Within GLLB-SC, ordered In$_{0.25}$Ga$_{0.75}$P in P3m1 (-1% equibiaxial strain in (10-10)) is found to have a computed smallest direct gap of 1.546 eV. Within HSE06@PBE, InAl$_3$As$_2$P$_2$ in Pm is found to have a computed smallest direct gap of 2.200 eV. Sc$_6$InBAl$_4$N$_{12}$ in Cm was studied in HSE06, where its computed smallest direct gap equals 3.170 eV. beta-acetonitrile (C$_2$H$_3$N) was studied in M06, where its computed smallest direct gap equals 9.169 eV. Within r²SCAN+rVV10, SnClI in Pnma is found to have a computed smallest direct gap of 2.759 eV. Within HSE06, Ga$_2$Al$_5$P$_7$ in R3m is found to have a computed smallest direct gap of 3.017 eV. Within HSE06+D3, AlInSi$_2$Te$_6$ in P312 is found to have a computed smallest direct gap of 1.352 eV, a shear modulus (Hill average) of 14.21 GPa, a Young's modulus (Hill average) of 35.29 GPa, an elastic constant C11 of 89.63 GPa, an elastic constant C12 of 26.69 GPa and an elastic constant C13 of 4.37 GPa. AgAlGeO$_4$ in I-4 (+1.2% equibiaxial strain in (001)) was studied in HLE17, where its computed smallest direct gap equals 1.944 eV. Within GFN1-xTB (tight binding), PbGeSi4N8 in Pm is found to have a computed smallest direct gap of 2.318 eV. Within DSH, rhombohedral S in R-3 (+0.75% equibiaxial strain in (0001)) is found to have a computed smallest direct gap of 4.371 eV. Within HSE06, Mg4HgPbSe4Te2 in Cm is found to have a computed smallest direct gap of 2.050 eV. ordered K$_{0.5}$Li$_{1.5}$S in R-3m was studied in r²SCAN-L, where its computed smallest direct gap equals 3.775 eV. Within HSE06, Cu$_2$In$_2$SiGeSe$_8$ in C2 is found to have a computed smallest direct gap of 1.932 eV. Within DD-PBE0, CO2 in Cc is found to have a computed smallest direct gap of 11.36 eV. Within DD-RSH-CAM, LaBiO3 in C2/m is found to have a computed smallest direct gap of 4.612 eV. Within WC, AgH$_2$OCl in Pmma is found to have a computed smallest direct gap of 1.405 eV.